{"compound": "ZrCu2Hg", "space_group": "Fm-3m", "method": "HSE12", "calculated band gap [eV]": 0.00}
{"compound": "Ga2AlBSb3As", "space_group": "Pm", "method": "HSE06", "calculated band gap [eV]": 0.32}
{"compound": "AgKO2", "space_group": "C2/c", "method": "HISS+SOC", "calculated band gap [eV]": 3.83}
{"compound": "Mg3Zn3Se5Te", "space_group": "P3m1", "method": "PBEsol", "calculated band gap [eV]": 0.50}
{"compound": "AlGaMgSe2STe", "space_group": "P1", "method": "HSE06", "calculated band gap [eV]": 2.87}
{"compound": "Ag3LiNa2C6", "space_group": "R32", "method": "HSE06", "calculated band gap [eV]": 3.09}
{"compound": "ScIn2AuO6", "space_group": "P-1", "method": "SCAN+rVV10", "calculated band gap [eV]": 2.25}
{"compound": "CdS", "space_group": "P42/mnm", "system": "ε = -3.6% along [110], all other strain components zero", "method": "HSE06", "calculated band gap [eV]": 2.02, "measured": "unstrained CdS (phase not stated): band gap 2.42 eV (direct, bulk)"}